[r2SCAN shifted to the HSE06 gap] Au5Er2F21 (P-1, No. 2) (remark: 4f levels left out): direct absorption onset at α = 1 μm⁻¹ = 4.17 eV, calculated absorption onset energy minus bandgap = 0.18 eV, direct absorption onset at α = 10 μm⁻¹ = 5.80 eV, α_dir(589 nm) = 0.00 per μm, ideal solar cell efficiency η (thickness L = 0.5 μm, direct absorption) = 0.0 %
[DFT-r2SCAN] SrCu2 (P6/mmm): formation enthalpy = -0.03 eV/atom
[r2SCAN+rVV10] Rb2GeS3 (C2/m): average Bader charge of Rb = 0.83 e, average Bader charge of Ge = 1.41 e, average Bader charge of S = -1.02 e
[r2SCAN+rVV10] C11H14Cl2O (P21): cell volume per atom = 9.5 Å^3/atom